* wurtzite GaN with Zn on 8.33% of the cation sites and Hf on 8.33% of the cation sites, (0001) film at 0% biaxial strain, one quasi-random Ga40Zn4Hf4N48 cell, single domain: r2SCAN+rVV10 (remark: this method missed its lab check) substrate-clamped piezoelectric constant d33,f in the out-of-plane direction 3.55 pm/V
* B-doped wurtzite Al0.67Sc0.33N with B on 2.08% of cation sites, unstressed, one Al31Sc16BN48 SQS, +P to −P along the lowest unconstrained path located, 48 f.u. switched: r2SCAN+rVV10 transition-state cell volume normalised by the number of cation sites 23.03 Å³, c/a at the transition state 1.502, calculated band-gap energy (at the transition state) 3.18 eV
* amorphous 2:1:1 indium-gallium-zinc oxide, O atom (bonded to 1 In, 1 Ga and 1 Zn at 1.82 to 2.11 Å), quenched, defect-free, sample ID 1: HSE06 on r2SCAN geometries (remark: such values missed their lab check; a learned potential made the glass) oxygen-17 quadrupolar coupling C_Q 2.35 MHz
* single I_Al defect 5.4 Å beneath the Al-terminated Al3Ti(110) surface: RPBE on rescaled rev-vdW-DF2 geometries (remark: the same calculation in rev-vdW-DF2 missed its lab check on pure metals) I-for-Al substitutional energy with μ(I) = E(HI, gas) − ½E(H2, gas) and μ(Al) = E(solid Al) per atom 2.49 eV
* melt-quenched amorphous InGaZnO4 (quench rate 270 K/ps), Ga atom (bonded to 4 O at 1.83 to 1.88 Å), quenched, defect-free, sample ID 4: HSE06 on r2SCAN geometries (remark: such values missed their lab check; a learned potential made the glass) ⁷¹Ga quadrupole coupling constant (C_Q) -18.6 MHz
* tetragonal CuAl2 (space group I4/mcm), Ar at an interstitial site (Ar_i), in equilibrium with argon at 1 bar, assuming no compound precipitates: RPBE on rescaled r2SCAN geometries (remark: not checked against measurements; the small cell strains the interstitial, raising its energy) log10 of the equilibrium concentration of dissolved Ar in atoms per host atom at 100 °C -87.1, log10 of the equilibrium concentration of dissolved Ar in atoms per host atom at 400 °C -51.3, log10 of the equilibrium concentration of dissolved Ar in atoms per host atom at 800 °C -34.7
* gaseous HfMe(OMe), name: methoxo(methyl)hafnium: ωB97M-V without VV10//ωB97X-D3(BJ) total dipole moment 1.31 D
* reaction AlH(N(CH3)3)* → Al(N(CH3)3)* + H* on Al-terminated RuAl(100): harmonic transition-state theory on RPBE//rev-vdW-DF2 log10 of the rate constant of the forward reaction in s⁻¹ at 200 °C 6.7, log10 of the rate constant of the forward reaction in s⁻¹ at 300 °C 7.9, log10 of the rate constant of the forward reaction in s⁻¹ at 400 °C 8.8, log10 kb (s⁻¹ per site, unit coverages) at 300 °C 8.6
* the aqueous cleavage of the Sc-O bond of Sc(OH)F(H2O)-OSc(OH)2(H2O) (a cluster model of Sc2O3) by HCl, 3 further explicit waters, etchant at 1 mol/L, its parts already together, a path on which the metal first binds the new group: ωB97M-V/SMD//B3LYP-D4 (remark: this method missed its lab check; the vibrations don't confirm a saddle; includes the metal's uptake of water; the metal may hold too few waters; forms with a further bridge, which can be much lower, were left out) electronic energy of TS1 (Sc–Cl bond formation) relative to the isolated reactants -160.7 kJ mol⁻¹
* gaseous LuH2, name: lutetium dihydride: ωB97M-V//ωB97X-D3(BJ) cation relaxation energy (E_relaxed − E_neutral geometry) -0.10 eV, E(anion, optimized) − E(anion, neutral geometry) -0.07 eV
* α-quartz SiO2 (space group P3221), Hg on Si's site, net spin 1 μB at charge +1 and 0 μB at charge 0: HSE06 (remark: it has rearranged away from the named sites; the same atoms are lower as another defect) donor level (+1/0) above Ev 0.71 eV, donor ionization energy (+1/0) 7.12 eV
* amorphous 1:1:2 indium-gallium-zinc oxide, O atom (bonded to 1 In and 2 Zn; to 1 In and 3 Zn without the defect; 3.14 Å from the defect) at an O vacancy holding one H (charge +1; as H on metal; the missing O was bonded to 2 In and 2 Zn; nearest metals Zn at 1.8 Å, In at 2.1 Å, In at 2.3 Å, Zn at 2.5 Å and In at 3.1 Å): HSE06 on r2SCAN geometries (remark: such values missed their lab check; a learned potential made the glass) oxygen-17 quadrupolar coupling C_Q 5.93 MHz
* o-ZrRuP, at the r2SCAN equilibrium geometry, lattice constants ordered b < a < c: r2SCAN+SOC ρ₀λ product along a (constant mean free path approximation) 21.4 ×10⁻¹⁶ Ω m², (ρ₀λ)_b, constant mean free path 18.1 ×10⁻¹⁶ Ω m², product of bulk resistivity and electron mean free path for current along c, with constant mean free path 14.5 ×10⁻¹⁶ Ω m², ρ·λ (constant-MFP model, with ρ taken as 3/Tr σ) 17.6 ×10⁻¹⁶ Ω m²
* AlN(10-10) (clean surface), O atom (in C5H7O2; bonded to C, and to Al of the surface; O-C 1.37 Å, O-surface Al 1.75 Å) of reacted acetylacetone (enol) (split into C5H7O2 (on Al and N) and H (on N)), θ = 1.08 nm⁻²: PBEsol ΔSCF on r2SCAN+rVV10 geometries (remark: its lab check passed, but had no case like this; other products may be lower) binding energy Eb of the oxygen 1s level with respect to the vacuum level of the surface without adsorbates (calibrated to one measured line) 536.05 eV
* free-standing 2H-WS2 monolayer containing Y_W beside V_S: r2SCAN+rVV10+SOC (remark: such values missed their lab check) double acceptor level (−1/−2) above Ev 1.71 eV, double acceptor level (−1/−2) below Ec 0.00 eV, position of the -1/-2 defect transition level relative to E_vac -4.01 eV
* reaction [Zr(OH)4(H2O)2] + C2H8O7P2 ⇌ [Zr(C2H5O7P2)(OH)(H2O)4] + H2O in aqueous solution, ligand, in any protonation state: 1-hydroxyethane-1,1-diphosphonate: PBE0-D3(BJ)/SMD//B3LYP-D4 with 12 explicit outer waters (remark: not checked against measurements, and ωB97M-V/SMD's mean absolute error on binding constants is 1.8 log units) log10(Keq) at T = 25 °C 13.1